Calculated properties

[r2SCAN+rVV10] BaSbSe2F (space group P-1): C44 = 12.2 GPa, C55 = 14.1 GPa, C66 = 15.2 GPa, C14 = -1.5 GPa, C15 = 2.8 GPa, C16 = -0.1 GPa
[r²SCAN] Pu2P3N7 (space group #18): C11 = 362 GPa, C12 = 132 GPa, C13 = 94.3 GPa, C22 = 377 GPa, C23 = 103 GPa, C33 = 305 GPa
[r2SCAN+rVV10] C12H12BiBr3N2 (space group P-1): C11 = 47.8 GPa, C12 = 29.8 GPa, C13 = 2.3 GPa, C22 = 41.2 GPa, C23 = 6.6 GPa, C33 = 15.0 GPa
[r²SCAN] RhAs2 (space group Pnnm): C44 = 62.0 GPa, C55 = 115 GPa, C66 = 116 GPa
[r²SCAN] PbTi2O6 (space group #12): C44 = 56.6 GPa, C55 = 76.6 GPa, C66 = 50.9 GPa, C15 = 21.6 GPa, C25 = -26.2 GPa, C35 = -1.1 GPa
[r²SCAN] SrAg2InF8 (space group #2): C45 = -2.4 GPa, C46 = 5.3 GPa, C56 = -1.2 GPa
[r²SCAN] Zr6AgBi (space group #69): C44 = 61.7 GPa, C55 = 42.1 GPa, C66 = 54.1 GPa
[r²SCAN] ScZr2NbC4 (space group #10): C44 = 174 GPa, C55 = 179 GPa, C66 = 172 GPa, C15 = -15.0 GPa, C25 = 10.8 GPa, C35 = -2.6 GPa
[r²SCAN] Sc3Mn2Co7 (space group #166): C11 = 189 GPa, C12 = 122 GPa, C13 = 92.2 GPa, C33 = 233 GPa, C44 = 47.0 GPa, C14 = 18.8 GPa
[r²SCAN] ZnZrTe2 (space group #38): C44 = 47.6 GPa, C55 = 42.1 GPa, C66 = 68.7 GPa
[r²SCAN] Zn2(PO4)F (space group #15): C11 = 211 GPa, C12 = 112 GPa, C13 = 107 GPa, C22 = 183 GPa, C23 = 87.2 GPa, C33 = 214 GPa
[r2SCAN+U] CoB2O4 (space group #15): C46 = -28.2 GPa